Formula, System, Theory, Remark, Vertical level above valence band of orthorhombic Hf0.5Zr0.5O2 (charge -2 to -1) [eV], Lattice relaxation energy following the vertical -2 → -1 transition [eV], Configuration-coordinate difference ΔQ between the -1 and -2 charge states [amu^½ Å]
vacant O site near the interface of orthorhombic-phase Hf0.5Zr0.5O2(100) on amorphous SiO2, "1.8 Å from interface 1 on the o-Hf0.5Zr0.5O2 side, site with 2 Hf and 1 Zr neighbours", HSE06, one site in one model; a metastable level; this method missed its lab check; includes rebonding, 4.07, 0.96, 5.5